Computed values

We ran r²SCAN on RhFeMnGe in #216 (biaxial ε∥ = -1.6%, (111) plane) and found that its average in-plane stress (tensile positive) is -6.578 GPa.
We ran PET-OMat-S+D3(BJ) (machine-learned potential) on Ac4SiGeI4 in #10 (biaxial ε∥ = +2.4%, (001) plane) and found that its average in-plane stress (tensile positive) is 1.101 GPa.
When HgGeSe in #31 (biaxial ε∥ = +2.4%, (001) plane) is calculated with LDA, the average in-plane stress (tensile positive) is 1.990 GPa.
We ran LDA on AgCo in #166 (biaxial ε∥ = -0.8%, (0001) plane) and found that its average in-plane stress (tensile positive) is -3.095 GPa.
We ran GGA-PBEsol on TaMo2TiSi4 in #25 (biaxial ε∥ = +1.2%, (100) plane) and found that its average in-plane stress (tensile positive) is 3.324 GPa.
When Pd5PbAs in P4/mmm (-2.4% biaxial strain in the (001) plane, other dimensions held) is calculated with GGA-PBEsol, the average in-plane stress (tensile positive) is -10.13 GPa.
We ran r²SCAN on SnGe2SeTe2 in P-3m1 (+3% biaxial strain in the (11-20) plane, other dimensions held) and found that its average in-plane stress (tensile positive) is 3.285 GPa.
We ran r²SCAN on In5MnLa in #123 (biaxial ε∥ = +0.5%, (100) plane) (remark: doubtful) and found that its average in-plane stress (tensile positive) is 0.585 GPa.